formula, system, functional, remark, result
monoclinic hafnium oxide, "lutetium–sulfur defect pair (Lu_Hf–S_O), minimum-energy configuration at every charge state", HSE06, not checked against measurements, "change in formation energy at a hydrostatic volume change of -1.5% (charge +3, Fermi level at the valence band top) 200 meV; change in formation energy at a hydrostatic volume change of +1.5% (charge +3, Fermi level at the valence band top) -256 meV; change in formation energy at -2% biaxial strain in the (001) plane (charge +3, Fermi level at the valence band top) 389 meV; change in formation energy at +2% biaxial strain in the (001) plane (charge +3, Fermi level at the valence band top) -589 meV; change in formation energy at -1% strain under uniaxial stress along [100] (charge +3, Fermi level at the valence band top) 30 meV; change in formation energy at +1% strain under uniaxial stress along [100] (charge +3, Fermi level at the valence band top) -51 meV"
clean Ge(100)-p(2×2) surface with asymmetric dimers, "surface Ge atom (bonded to 3 Ge, and to B of the adsorbate; 0.4 Å below the adsorbate-free surface's top heavy atom) beside intact adsorbed BCl3, adsorption density 0.78 nm⁻²", HSE06 ΔSCF on r2SCAN+rVV10 geometries, "its lab check passed, but had no case like this; partly dissociated, with a bond stretched by over 18%; a 3p hole stands in for the 3d one; at best metastable, as a reacted form is lower", "core-level Ge 3d5/2 binding energy (from the vacuum level of the adsorbate-free surface, calibrated to one measured line) 33.77 eV; core-level Ge 3d5/2 binding-energy shift (relative to the substrate's own line) -0.06 eV"
rock-salt magnesium oxide, "titanium–vacancy defect pair (Ti_Mg–V_O), charge +1, spin 1/2, about C2v symmetry, nucleus: Mg with 5 O at 2.06 to 2.10 Å, 4.23 Å from the atom with the most spin", DD-PBE0 on HSE06 geometries, -, quadrupole coupling eQVzz/h of ²⁵Mg 3.43 MHz; net spin on the atom (in its Voronoi cell) -0.017 electrons
amorphous 4:1:1 indium-gallium-zinc oxide, "O atom (bonded to 2 In, 1 Ga and 1 Zn at 1.89 to 2.23 Å), no defects, quench #7", r2SCAN with semicore states, such values missed their lab check; a learned potential made the glass, quadrupole coupling C_Q of ¹⁷O -1.84 MHz
"slab model of the antipolar orthorhombic Pbca ZrO2 (001) surface (free-standing, 6 cation layers)", "HF adsorbed on both surfaces at 2 per 53 Å² each, indexed to lattice parameters 10.1, 5.3 and 5.1 Å", r2SCAN+rVV10, the same calculation in HSE06 missed its lab check; sensitive to the arrangement of H; the k-mesh can miss a band edge, "ionisation energy (from the bulk band edge, mean of both faces) 7.33 eV"
bond scission in SiH3CH3* yielding SiH2CH3* + H* on hexagonal MoSi2(10-11) terminated by Si atoms, -, harmonic transition-state theory on optB88-vdW//rev-vdW-DF2, the same calculation in rev-vdW-DF2 missed its lab check on barriers, "log10 of the forward rate constant in s⁻¹ (200 °C) 6.0; log10 of the forward rate constant in s⁻¹ (300 °C) 7.0; log10 of the forward rate constant in s⁻¹ (400 °C) 7.7; log10 of the backward rate constant in s⁻¹ (300 °C, per site at unit coverages) 0.8; log10 of the reaction probability per collision from the gas (300 °C) -4.6"
an O vacancy with added H near the interface of Al2O3 on cation-terminated In0.5Ga0.5As(001), "0.1 Å into the In0.5Ga0.5As from interface 1, the upper cation-terminated (001) face of In0.5Ga0.5As against Al2O3", r2SCAN, one site in one model; the passivant doesn't stay bonded at the defect; this method missed its lab check, O-H bond length (charge state +1) 0.971 Å; harmonic O-H stretch wavenumber (charge state +1) 3645 cm-1; anharmonic O-H stretch wavenumber (charge state +1) 3441 cm-1; harmonic O-D stretch wavenumber (charge state +1) 2654 cm-1; anharmonic O-D stretch wavenumber (charge state +1) 2546 cm-1
adsorbed SiH3SiH2 on the mixed Co/Si-terminated (100) surface of CoSi with an ethylcyclopentadienyl (EtCp) precoverage of 1.9 per nm², periodic surface cell of 1.56 square nanometres, rev-vdW-DF2, -, shortest bond from adsorbate Si to surface Co 2.27 Å; shortest bond from adsorbate Si to surface Si 2.78 Å; shortest bond from adsorbate H to surface Co 1.53 Å; longest Si-H bond length within the adsorbate 1.81 Å; Si-Si bond length within the adsorbate 2.41 Å
single Re adatom on a clean WC(0001) slab terminated by W, unreacted with the surface, r2SCAN+rVV10, this method missed its lab check, binding energy against the free atom (positive if bound) 6.27 eV
"monoclinic Ga2O3 (β phase, C2/m) with a substitutional La density of 6.3×10²⁰/cm³ (1.67% of the Ga lattice sites)", "dopants: neutral and periodic, site neighbors: 6 O, lattice: undoped r2SCAN, SOC: off", r2SCAN, not checked against measurements; other states lie between the host-like edges, calculated gap between the doped cell's filled and empty bands (at the sampled k-points) 2.940 eV
amorphous 1:1:2 indium-gallium-zinc oxide, "mean spectrum of 64 random O atoms, undefected, smeared by 1 eV, with the energy correction that puts the ZnO peak at its measured position", LAK with a full core hole on r2SCAN geometries, not checked against measurements; a learned potential made the glass, peak cross-section of the O K-edge absorption (the only peak) 0.92 Mb
polar orthorhombic Hf0.5Zr0.5O2(111) thin film (space group Pca2_1) with iridium (111) top and bottom electrodes shorted together, "6 cation planes thick, ordered alloy, fcc Ir strained to fit the film, abrupt single-domain model, polarization counted from cubic fluorite, with 1/2 N added for each outermost cation at its top interface, polarized away from the top interface", RPBE on r2SCAN+rVV10 geometries, not checked against measurements; includes any change in the interface's reconstruction, "energy change from the stoichiometric interface (relative to N2 at 0 K, uncorrected) 0.58 eV per N added"
"bare Si(111), with adatoms and rest atoms (2×2)", "surface Si atom (bonded to 3 Si, and to Cl of the adsorbate; 0.2 Å above the adsorbate-free surface's top heavy atom) beside reacted SiCl4 (split into Cl3Si (on Si) and Cl (on Si)), coverage 0.65 per nm²", r2SCAN+rVV10, the real surface's full reconstruction is left out; other products may be lower, bond length Si-Si 2.46 Å; bond length Si-Cl (to the adsorbate) 2.07 Å
low quartz SiO2(10-10) with 7.6 vicinal silanols per square nanometre, "etch step (*O)SiF3 + HF(g) + HF(g) → *OH + HF(g) + SiF4(g) (HF breaking the last Si-O back bond, with a second HF as the proton's relay; once the site has reacted with 2 HF), lateral cell size: 1.31 nm²", r2SCAN+rVV10, this method missed its lab check on barriers; a higher saddle may lie on the way; the saddle covers only a later part of the step; the saddle covers only part of the step, reverse barrier (from the adsorbed products) 1.14 eV
amorphous 1:3:2 indium-gallium-zinc oxide, "Zn atom (bonded to 4 O; 3.10 Å from the defect) at interstitial H (charge -1; as H on metal; nearest metals Ga at 1.6 Å, Zn at 2.3 Å, Zn at 2.4 Å, Ga at 2.7 Å and Zn at 3.1 Å)", r2SCAN, "not checked against measurements; a learned potential made the glass; usually not the lowest form at this charge; without the cell's charged background, about 0.2 eV higher per unit of positive charge; with the core hole its sign may differ", initial-state Zn 1s binding-energy shift (relative to its element's mean in the defect-free film) 0.20 eV; initial-state Zn 1s binding-energy shift (relative to the same atom without the defect) -0.05 eV
dissociation of adsorbed H2 into 2 H adatoms on Ir(111) with NH preadsorbed at 7.8 nm⁻², periodic surface cell of 1.03 square nanometres, rev-vdW-DF2, "this method missed its lab check on clean surfaces' barriers; the layer has a lower arrangement that the search missed; the barrier may be too high, as the path starts above the reactants' lowest state; counts from the reactant's rearranged layer; the top may be too high, as its layer is in a higher form than the reactant's; the saddle is mainly another motion than the bond's breaking; the clean surface's value is doubtful", "energy of the transition state less that on the clean surface, both relative to the gas 0.51 eV"
B-doped Σ3 (112)[1-10] symmetric tilt grain boundary of fcc Cu, "interstitial solute, areal density 1.6 nm⁻²", LAK + Landauer transport, the same calculation in r2SCAN missed its lab check on pure metals' clean boundaries; may not be converged, specific resistance added to the clean boundary's 0.124 fΩ m²; specific resistance 0.233 fΩ m²; mean electron reflection probability 20.8 %; Landauer conductance per area 0.8905 ×10¹⁵ S/m²
the reaction (CH3)2NNH2* → CH3N(CH2)NH2* + H* on Ru(0001) precovered with 1.3 PhEt per nm², "1.59 nm² cell, PhEt: ethylbenzene", r2SCAN+rVV10//rev-vdW-DF2, the same calculation in rev-vdW-DF2 missed its lab check on clean surfaces' barriers; any barrier to entering the layer is left out, energy of the transition state relative to the gas-phase reactant -0.93 eV
amorphous 2:1:1 indium-gallium-zinc oxide, "O atom (bonded to 2 In and 1 Ga; to 3 In and 1 Ga without the defect; 3.19 Å from the defect) at an O vacancy (charge 0; the missing O was bonded to 1 In, 2 Ga and 1 Zn; nearest metals Ga at 1.6 Å, Ga at 1.6 Å, In at 2.2 Å, Zn at 2.4 Å and In at 3.7 Å)", LAK on r2SCAN geometries, "such values missed their lab check; a learned potential made the glass; the sign means little, as η is near 1", quadrupole coupling C_Q of ¹⁷O -3.59 MHz
solid Hg(SiMe3)2, "molecular crystal, space group Ccce, 4 formula units per primitive cell", PBE0-D4//rev-vdW-DF2, the same calculation in rev-vdW-DF2 missed its lab check on differences between like compounds, static sublimation energy (no vibrations) 87.6 kJ/mol; sublimation enthalpy at 298 K 83.2 kJ/mol; D4 dispersion part of the static sublimation energy 93.3 kJ/mol
β-ZrF4(100) with one added ZrF4 unit, "reaction Zr(OCH3)3* + F* + CH3OH(g) → Zr(OCH3)4* + HF(g) at the added Zr atom (originally bonded to 6 F), in-plane supercell area: 1.54 nm2", ωB97M-V//r2SCAN+rVV10, not checked against measurements, reaction energy of the ligand's uptake 0.26 eV
one adsorbed Bi atom on an Mo(211) substrate, -, transition-state theory on PBEsol with r2SCAN+rVV10's prefactor, "the same calculation in r2SCAN+rVV10 missed its lab check on barriers; the prefactor is assumed, and may be tenfold off", rate per path of exchange with a surface atom (25 °C) 1.4e-17 s⁻¹; rate per path of exchange with a surface atom (100 °C) 8.9e-12 s⁻¹; rate per path of exchange with a surface atom (250 °C) 3.8e-05 s⁻¹; rate per path of exchange with a surface atom (400 °C) 0.18 s⁻¹
bare wurtzite ZnO(10-10), "ordered monolayer of the carboxylic acid C13H26O2 (R-COOH → RCOO* + H*, R = dodecyl, H* on a surface anion), areal density 3.98 nm⁻², 2-molecule supercell", rev-vdW-DF2, -, number of gauche bonds in the tails 0 per cell; mean number of bonds to the surface 1.5 per molecule; mean bond length from the molecule's O to the surface's Zn 1.98 Å
4H-silicon carbide, "aluminum–vacancy defect pair (Al_Si–V_C), at the hexagonal C site and the quasi-cubic Si site, total magnetic moment 0 μB (charge +1) and 1 μB (charge 0), metastable state of charge +1", r2SCAN + one-dimensional multiphonon theory with HSE06 coupling, "from an extrapolated curve; other routes probably dominate; such values missed their lab check badly, and real capture can be far faster", direct multiphonon capture cross-section at 300 K (electron capture at charge +1) 7.9e-16 cm²